* H$_{2}$ dissociation (H$_{2}$* → 2 H*) on Mo(110) with 7.1 preadsorbed CO per nm², slab cell with a surface area of 1.12 nm²: rev-vdW-DF2 (remark: this method missed its lab check on clean surfaces' barriers) E$_{a}$ from the adsorbed reactant 0.14 eV, reverse activation energy relative to the separately adsorbed products 0.99 eV, transition-state level on the energy profile, with the gas-phase reactant as zero -0.08 eV, difference in gas-referenced transition-state energy between the covered and clean surfaces (covered − clean) 0.25 eV